| Crystal | Symmetry | Theory | Volume [Å³ per atom] |
|---|---|---|---|
| Ca1 Ni1 P2 Pd1 | I-4m2, no. 119 | SG4 | 15.1 |